{"formula": "Mo3Al", "sg": "Pm-3n", "case": "chlorine trapped by the aluminum vacancy, Cl coordinated by 11 Mo", "xc": "r2SCAN", "net Bader charge of chlorine [e]": -0.82, "volume of the Cl atom's Bader basin [Å³]": 15.1}
{"formula": "product complex for the gas-phase ligand-exchange reaction SiCl(CH3)3 + AlH3 → SiH(CH3)3 + AlH2Cl", "case": "S = 0", "xc": "ωB97X-D3(BJ)", "entropy minus the summed entropies of the isolated reactants, all at 1 bar and 298 K [J/(mol K)]": -125.3, "length of the extra silicon-aluminum bond connecting the two reaction partners [Å]": 3.10, "MBO of the extra Si–Al bond between the two reactants": 0.14, "net Hirshfeld charge on the first reactant moiety [e]": 0.03}
{"formula": "zircon-type HfSiO4", "case": "vacant silicon site (VSi), charge -3, spin 1/2, about Cs symmetry, nucleus: Hf with 8 O at 1.91 to 2.35 Å, 4.5 Å from the atom with the most spin", "xc": "HSE06", "remark": "this charge is never the stable one; the isotropic part lacks core polarization", "isotropic hyperfine coupling constant of ¹⁷⁷Hf [MHz]": 4.38, "¹⁷⁷Hf anisotropic hyperfine parameter b (A∥ = a + 2b) [MHz]": 0.50}
{"formula": "Ru in place of one Mo atom 2.5 Å below the Mo(111) surface", "xc": "rev-vdW-DF2", "Ru height above the topmost atoms of the clean surface [Å]": -2.48, "off-site displacement of Ru [Å]": 0.03, "Ru–Mo NN distance [Å]": 2.43, "Bader charge of the ruthenium atom [e]": -0.65, "Δr_max (host atoms) [Å]": 0.05}
{"formula": "TaF5 + SiH4 → Ta(SiH3)F4 + HF (silylation, gas phase)", "xc": "ωB97X-D3(BJ)", "Ta–F interatomic distance for the bond that reacts in the first reactant [Å]": 1.85, "Mayer bond index for the Ta-F bond that reacts in the first reactant": 1.07, "Hirshfeld charge q_Ta in reactant 1 [e]": 1.04, "H–Si bond length (reacting bond, second reactant) [Å]": 1.48, "MBO of the reacting H–Si bond in reactant 2": 0.96}
{"formula": "one Na adatom on free-standing graphene with a H-saturated four-atom hole (one C and its three neighbours removed), one H per each of 6 edge atoms", "xc": "rev-vdW-DF2 on r2SCAN+rVV10 geometries", "remark": "the same calculation in r2SCAN+rVV10 missed its lab check", "depth of the deepest binding site below the free-atom energy (positive if bound) [eV]": 1.32, "saddle-point energy for passing through, measured from the free-atom limit [eV]": -0.68, "energy of the most strongly bound site measured from the adatom state on the pristine sheet [eV]": -0.61, "ΔETS for passing through the sheet (ref. adatom on pristine sheet) [eV]": 0.03}
{"formula": "the aqueous equilibrium [Mn(NO3)(H2O)5]⁺ ⇌ [Mn(NO3)(OH)(H2O)4] + H⁺", "case": "ligand, in any protonation state: nitrate", "xc": "ωB97M-V/C-PCM//B3LYP-D4 with no outer waters and a literature proton hydration energy", "remark": "the same calculation in ωB97M-V/SMD missed its lab check", "pK_a at 25 °C": 9.3}
{"formula": "bare Co(0001) slab", "case": "reaction SiMe3(NMe2) → C5H14NSi* + H* (by C-H scission; SiMe3(NMe2) = (dimethylamino)trimethylsilane), 10 Pa gas pressure, 0.84 nm² cell", "xc": "transition-state theory on r2SCAN+rVV10", "remark": "this method missed its lab check on sticking probabilities", "Arrhenius activation energy referenced to the adsorbed state at 250 °C [eV]": 0.56, "log10(A / s⁻¹) for the reaction from the adsorbed state at 250 °C": 13.8, "log k (base 10, k in s⁻¹) for the surface reaction from the adsorbed state at 250 °C": 8.4, "log10 of the back-reaction rate constant in s⁻¹ at 250 °C": 5.4, "log10 of the reactive uptake coefficient at 250 °C": -0.5}
{"formula": "gas-phase dissociative ionization e⁻ + PMe2(NCO) → PMe2⁺ + NCO + 2 e⁻", "xc": "CCSD(T)//ωB97X-D3(BJ)", "remark": "not checked against measurements", "thermochemical threshold at 0 K [eV]": 11.83}
{"formula": "a shorted capacitor of polar (Pca21) Hf0.5Zr0.5O2 (001) between W(110) electrodes", "case": "8 cation planes thick, ordered alloy, bcc W strained to fit the film, abrupt single-domain model, polarization counted from cubic fluorite, with W in place of all the outermost cations and 1 O added for each outermost cation at its top interface, polarized away from the top interface, at the interface that the polarization points away from", "xc": "r2SCAN+rVV10", "remark": "not checked against measurements; the film became distorted at an interface; the film reconstructed here", "surface density of contacts between the film's O and the electrode's W [per nm²]": 24.0, "shortest O(film)–W(electrode) distance [Å]": 1.98, "mean separation of film O and electrode W atoms in contact across the interface [Å]": 2.14, "areal density of W(film)–W(electrode) contacts [per nm²]": 27.8, "shortest interatomic distance between tungsten in the film and tungsten in the electrode [Å]": 2.75, "average W(film)–W(electrode) contact distance [Å]": 3.37}
{"formula": "Ir", "sg": "Fm-3m", "case": "[010]-oriented step edge on the (100) face, vicinal model: unreconstructed (401), single-height steps, terrace width = 7.7 Å", "xc": "PBEsol", "remark": "such dipoles came out smaller than the few measured ones", "step-induced dipole moment μ per edge repeat (μ > 0 lowers the work function) [D]": 0.284}
{"formula": "amorphous Al2O3 surface with an OH density of 7.2 nm⁻²", "case": "inhibitor layer of 1,2-ethanedithiol (bound by ethanedithiol + OH* → C2H5S2* + H2O), 1.11 nm² supercell", "xc": "HSE06-D3(BJ)//r2SCAN+rVV10", "remark": "r2SCAN+rVV10 missed its lab check on layers' densities and losses; one patch of a glass that a learned potential made; the full layer is unfavourable at 200 °C and 100 Pa; the slab has a lower form", "reaction energy per additional molecule on increasing the coverage from 1.8 to 2.7 nm⁻² [eV]": -0.04, "reaction energy per additional molecule on increasing the coverage from 2.7 to 3.6 nm⁻² [eV]": 0.29}